| Crystal | Case | Functional | Remark | Energy of the crystal that it was cut from relative to the bulk monoclinic (P21/c) phase [meV per cation] |
|---|---|---|---|---|
| free-standing ZrO2 slab (parent phase: non-polar orthorhombic Pbcn, orientation: (100), cation layers: 2) | Miller indices referred to a 5.0 × 5.6 × 5.2 Å cell, clean surface | LDA on r2SCAN+rVV10 geometries | not checked against measurements | 198.1 |
| free-standing Hf0.5Zr0.5O2 slab (parent phase: non-polar orthorhombic Pbcn, orientation: (111), cation layers: 5) | indices based on a 4.9 × 5.7 × 5.2 Å unit cell, layered Hf/Zr ordering, bare surfaces | r2SCAN on r2SCAN+rVV10 geometries | not checked against measurements | 107.4 |
| polar o-phase (Pca21) HfO2 (001) film with 6 layers of metal ions and vacuum on both sides | NH-for-O substitution on both sides, 1 per side per 26 Å² cell, polar c-axis, sides named by the as-cut polarization direction | PBEsol on r2SCAN+rVV10 geometries | not checked against measurements | 60.0 |